We ran HISS on the tetragonal NiNb₄P(101) surface [P4/mcc] (d_slab = 5.8 Å) and found that its theoretical bandgap is 0.00 eV.
When the (101) surface of Sr3Au2Sn [P4/mmm] (3.6 Å film) is calculated with SOGGA (remark: doubtful), the electronic density of states near the Fermi level (within about 0.2 eV) is 0.650 states/eV per atom.
When the antifluorite K₂Po(111) surface (d_slab = 4.8 Å) is calculated with HSE12, the theoretical bandgap is 2.45 eV.
We ran DFT (PBEsol) on hexagonal NbC₂ [P6₃/mmc] and found that its heat of formation is 0.68 eV/atom.
We ran hybrid DFT (HSE06) on tetragonal NiRhSi₂ [P4mm] and found that its heat of formation is -0.70 eV/atom.
We ran MACE-MPA-0 (machine-learned potential) on tetragonal Al₂Rh₃Fe [P4/mmm] and found that its stiffness matrix element C44 is 112.7 GPa, its Poisson's ratio (Hill) is 0.306, its vL (polycrystal) is 6.237 km s⁻¹, its shear sound speed (polycrystalline) is 3.296 km s⁻¹ and its Debye temperature (elastic) is 459.7 K.
We ran HSEsol+SOC on the (110) surface of Ba4MgIn [P4/mmm] (9.0 Å film) and found that its theoretical bandgap is 0.00 eV.
We ran hybrid DFT (HSE06) on Ag_Cu in hexagonal SnCuLa₃S₇ [P6₃] (1 out of 4) and found that its theoretical widest band gap in the vicinity of the Fermi level is 2.917 eV and its theoretical E_gap (HOMO-LUMO) is 2.917 eV.